- fcc Rh asymmetric Σ75 grain boundary (3 -4 0)/(2 -11 10) (52.2°) with interstitial C, position 45 in the MLIP stability order of 141 sites (most stable = 1), coverage of 0.92 solute atoms per nm²: r²SCAN nearest-neighbour C–Rh spacing (minimum) 1.97 angstrom, C solute Bader net charge -0.58 e, Voronoi volume of the C solute 8.2 Å³